Simulation summary

Compound  Case  Theory  Remark  lg θeq for molecular adsorption at 250 °C, with no reactions considered
a-SiO2 with an OH site density of 4.1 sites/nm²  tetrakis(dimethylamido)hafnium adsorbed on a full inhibitor layer of 1,3-dimethylimidazol-2-ylidene (bound by IMe + H* → C5H9N2*; 0.7 per nm²), 1.45 nm² cell, gas at 10 Pa  transition-state theory on r²SCAN+rVV10  not checked against measurements; one patch of a glass that a learned potential made; the slab has a lower form; with estimated vibrations  -5.7